Relaxed structures from a DFT study of monolayer GaSe on a polar monolayer of α-In2Se3-type Al2Se3; 1×1 on 1×1 cells, the polar layer strained to fit

They can include metastable forms, forms that only their symmetry keeps from distorting, and reference structures, such as a clean host or a free molecule. Many lattices were held, and may come from another functional.

A free-standing sheet (2 Al and 3 Se atoms), relaxed in r2SCAN+rVV10:
5
Lattice="3.2484 -1.8754 0 3.2484 1.8754 0 0 0 21" pbc="T T F"
Se 0 0 7.398
Al 2.166 0 8.511
Se 2.166 0 10.811
Al 4.331 0 12.398
Se 0 0 13.603

A free-standing sheet (2 Al and 3 Se atoms), relaxed in rev-vdW-DF2:
5
Lattice="3.2759 -1.8914 0 3.2759 1.8914 0 0 0 21" pbc="T T F"
Se 0 0 7.372
Al 2.184 0 8.502
Se 2.184 0 10.826
Al 4.368 0 12.407
Se 0 0 13.628

A free-standing sheet (2 Al, 2 Ga and 5 Se atoms), loosely relaxed in rev-vdW-DF2:
9
Lattice="3.2759 -1.8914 0 3.2759 1.8914 0 0 0 29" pbc="T T F"
Se 4.368 0 7.044
Al 0 0 8.174
Se 0 0 10.499
Al 2.184 0 12.079
Se 4.368 0 13.303
Se 4.368 0 17.15
Ga 0 0 18.334
Ga 0 0 20.785
Se 4.368 0 21.968

A free-standing sheet (2 Al, 2 Ga and 5 Se atoms), loosely relaxed in rev-vdW-DF2:
9
Lattice="3.2759 -1.8914 0 3.2759 1.8914 0 0 0 29" pbc="T T F"
Se 4.368 0 7.364
Al 0 0 8.494
Se 0 0 10.82
Al 2.184 0 12.398
Se 4.368 0 13.622
Se 2.184 0 16.838
Ga 4.368 0 18.022
Ga 4.368 0 20.473
Se 2.184 0 21.656

A free-standing sheet (2 Al, 2 Ga and 5 Se atoms), loosely relaxed in rev-vdW-DF2:
9
Lattice="3.2759 -1.8914 0 3.2759 1.8914 0 0 0 29" pbc="T T F"
Se 4.368 0 7.368
Al 0 0 8.498
Se 0 0 10.825
Al 2.184 0 12.402
Se 4.368 0 13.627
Se 2.184 0 16.832
Ga 0 0 18.016
Ga 0 0 20.467
Se 2.184 0 21.65

A free-standing sheet (2 Al, 2 Ga and 5 Se atoms), loosely relaxed in rev-vdW-DF2:
9
Lattice="3.2759 -1.8914 0 3.2759 1.8914 0 0 0 29" pbc="T T F"
Se 4.368 0 7.373
Al 0 0 8.503
Se 0 0 10.829
Al 2.184 0 12.407
Se 4.368 0 13.631
Se 0 0 16.825
Ga 4.368 0 18.011
Ga 4.368 0 20.462
Se 0 0 21.645

A free-standing sheet (2 Al, 2 Ga and 5 Se atoms), loosely relaxed in rev-vdW-DF2:
9
Lattice="3.2759 -1.8914 0 3.2759 1.8914 0 0 0 29" pbc="T T F"
Se 4.368 0 7.045
Al 0 0 8.175
Se 0 0 10.5
Al 2.184 0 12.08
Se 4.368 0 13.304
Se 4.368 0 17.148
Ga 2.184 0 18.333
Ga 2.184 0 20.783
Se 4.368 0 21.966

A free-standing sheet (2 Al, 2 Ga and 5 Se atoms), relaxed in r2SCAN+rVV10:
9
Lattice="3.2484 -1.8754 0 3.2484 1.8754 0 0 0 29" pbc="T T F"
Se 4.331 0 7.388
Al 0 0 8.501
Se 0 0 10.802
Al 2.166 0 12.388
Se 4.331 0 13.594
Se 0 0 16.881
Ga 2.166 0 18.043
Ga 2.166 0 20.475
Se 0 0 21.638

A free-standing sheet (2 Al, 2 Ga and 5 Se atoms), loosely relaxed in rev-vdW-DF2:
9
Lattice="3.2759 -1.8914 0 3.2759 1.8914 0 0 0 29" pbc="T T F"
Se 2.184 0 7.359
Al 0 0 8.58
Se 4.368 0 10.16
Al 4.368 0 12.485
Se 2.184 0 13.617
Se 4.368 0 16.845
Ga 0 0 18.029
Ga 0 0 20.48
Se 4.368 0 21.662

A free-standing sheet (2 Al, 2 Ga and 5 Se atoms), loosely relaxed in rev-vdW-DF2:
9
Lattice="3.2759 -1.8914 0 3.2759 1.8914 0 0 0 29" pbc="T T F"
Se 2.184 0 7.035
Al 0 0 8.257
Se 4.368 0 9.837
Al 4.368 0 12.161
Se 2.184 0 13.293
Se 2.184 0 17.161
Ga 4.368 0 18.346
Ga 4.368 0 20.796
Se 2.184 0 21.979

A free-standing sheet (2 Al, 2 Ga and 5 Se atoms), loosely relaxed in rev-vdW-DF2:
9
Lattice="3.2759 -1.8914 0 3.2759 1.8914 0 0 0 29" pbc="T T F"
Se 2.184 0 7.362
Al 0 0 8.583
Se 4.368 0 10.163
Al 4.368 0 12.488
Se 2.184 0 13.619
Se 0 0 16.84
Ga 2.184 0 18.026
Ga 2.184 0 20.477
Se 0 0 21.66

A free-standing sheet (2 Al, 2 Ga and 5 Se atoms), loosely relaxed in rev-vdW-DF2:
9
Lattice="3.2759 -1.8914 0 3.2759 1.8914 0 0 0 29" pbc="T T F"
Se 2.184 0 7.036
Al 0 0 8.257
Se 4.368 0 9.837
Al 4.368 0 12.162
Se 2.184 0 13.294
Se 2.184 0 17.16
Ga 0 0 18.345
Ga 0 0 20.796
Se 2.184 0 21.978

A free-standing sheet (2 Al, 2 Ga and 5 Se atoms), loosely relaxed in rev-vdW-DF2:
9
Lattice="3.2759 -1.8914 0 3.2759 1.8914 0 0 0 29" pbc="T T F"
Se 2.184 0 7.339
Al 0 0 8.56
Se 4.368 0 10.14
Al 4.368 0 12.465
Se 2.184 0 13.595
Se 4.368 0 16.87
Ga 2.184 0 18.055
Ga 2.184 0 20.506
Se 4.368 0 21.688

A free-standing sheet (2 Al, 2 Ga and 5 Se atoms), relaxed in r2SCAN+rVV10:
9
Lattice="3.2484 -1.8754 0 3.2484 1.8754 0 0 0 29" pbc="T T F"
Se 2.166 0 7.367
Al 0 0 8.572
Se 4.331 0 10.159
Al 4.331 0 12.46
Se 2.166 0 13.573
Se 0 0 16.906
Ga 4.331 0 18.068
Ga 4.331 0 20.501
Se 0 0 21.664

A free-standing sheet (2 Al, 2 Ga and 5 Se atoms), relaxed in rev-vdW-DF2:
9
Lattice="3.2759 -1.8914 0 3.2759 1.8914 0 0 0 29" pbc="T T F"
Se 4.368 0 7.384
Al 0 0 8.513
Se 0 0 10.839
Al 2.184 0 12.418
Se 4.368 0 13.642
Se 0 0 16.814
Ga 2.184 0 17.997
Ga 2.184 0 20.449
Se 0 0 21.631

A free-standing sheet (2 Al, 2 Ga and 5 Se atoms), relaxed in rev-vdW-DF2:
9
Lattice="3.2759 -1.8914 0 3.2759 1.8914 0 0 0 29" pbc="T T F"
Se 2.184 0 7.362
Al 0 0 8.583
Se 4.368 0 10.163
Al 4.368 0 12.488
Se 2.184 0 13.619
Se 0 0 16.841
Ga 4.368 0 18.025
Ga 4.368 0 20.477
Se 0 0 21.659

A free-standing sheet (2 Al and 3 Se atoms), relaxed in optB86b-vdW:
5
Lattice="3.2677 -1.8866 0 3.2677 1.8866 0 0 0 21" pbc="T T F"
Se 0 0 7.368
Al 2.178 0 8.503
Se 2.178 0 10.827
Al 4.357 0 12.408
Se 0 0 13.632

A free-standing sheet (2 Al, 2 Ga and 5 Se atoms), relaxed in optB86b-vdW:
9
Lattice="3.2677 -1.8866 0 3.2677 1.8866 0 0 0 29" pbc="T T F"
Se 4.357 0 7.375
Al 0 0 8.51
Se 0 0 10.835
Al 2.178 0 12.414
Se 4.357 0 13.641
Se 0 0 16.823
Ga 2.178 0 18.009
Ga 2.178 0 20.456
Se 0 0 21.642

A free-standing sheet (2 Al, 2 Ga and 5 Se atoms), relaxed in optB86b-vdW:
9
Lattice="3.2677 -1.8866 0 3.2677 1.8866 0 0 0 29" pbc="T T F"
Se 2.178 0 7.355
Al 0 0 8.58
Se 4.357 0 10.16
Al 4.357 0 12.484
Se 2.178 0 13.62
Se 0 0 16.849
Ga 4.357 0 18.035
Ga 4.357 0 20.482
Se 0 0 21.667
